{"formula": "CdSnTe₂", "sg": "P4/mmm", "xc": "HSE06 hybrid DFT", "remark": "doubtful: it includes the strain energy of another functional's geometry", "energy of mixing from SnTe and CdTe in the Fm-3m structure [meV/atom]": -6.005}